In4TeSeS2 (space group P3m1) by PET-OMAD-S+D3(BJ) (machine-learned potential) -> Hill-averaged shear modulus G_H 16.84 GPa, Young's modulus (Voigt–Reuss–Hill average) 43.46 GPa, elastic tensor component C11 67.12 GPa, elastic tensor component C12 26.07 GPa, elastic tensor component C13 19.72 GPa, elastic tensor component C33 50.50 GPa
Sn4GeSeTe4 (space group R3m), +1.2% biaxial strain in the (0001) plane by PBEsol -> ε_zz (z normal to the (0001) plane) -1.312 %
Cu2NbN2Br (space group P-6m2), +4.5% biaxial strain in the (10-10) plane, other dimensions held by PET-MAD-S 1.6 (machine-learned potential) -> ΔE vs. the undeformed cell 48.46 meV per atom, mean in-plane stress (negative in compression) 11.88 GPa
Zr4CN3 (space group Pm-3m), +2.4% biaxial strain in the (001) plane by PET-MAD-S 1.6 (machine-learned potential) -> atomic volume 13 Å³/atom
Zn4P2S (space group P4/mmm) by PBE (remark: doubtful) -> DOS near E_F (about ±0.2 eV) 0.294 states/eV per atom
W2MoReS8 (space group P3m1) by LDA -> calculated band-gap energy 0.0 eV
MnPtGa2 (space group Fm-3m), on the lattice of MnCoGa2 by LDA (remark: doubtful) -> DOS near E_F (about ±0.2 eV) 0.420 states/eV per atom
NbZrTaSe6 (space group P3m1) by PBEsol -> DOS near E_F (about ±0.2 eV) 0.394 states/eV per atom
SnCdSSe (space group Pmm2) by PBE (remark: without LO-TO splitting) -> highest Γ-point phonon frequency 211 cm-1
NbW2Si6 (space group Fmmm), -1% uniaxial strain along [001] by CHGNet 0.3.0 (machine-learned potential) -> ΔE vs. the undeformed cell 0.508 meV per atom, uniaxial stress σ (positive in tension) -1.118 GPa
WMoO6 (space group P4mm), +1.6% uniaxial strain along [100], other dimensions held by PBE -> ΔE vs. the undeformed cell 3.378 meV per atom, uniaxial stress σ (positive in tension) 4.650 GPa
PbSn3O4, sheet by PBE (remark: doubtful) -> E_vac − E_VBM 4.7 eV
Zr3GeO8 (space group I-42m) by TPSS -> calculated band-gap energy 4.2 eV
InGaS2 (space group P63mc) by PBE+D3(BJ) (remark: without LO-TO splitting) -> highest Γ-point phonon frequency 323 cm-1
BiSbS3, 2D form by PBEsol (remark: doubtful) -> E_vac − E_VBM 6.1 eV
Hf2ZrSe3Te3 (space group P3m1), -0.5% biaxial strain in the (0001) plane by PBE+D3(BJ) -> ε_zz (z normal to the (0001) plane) 0.197 %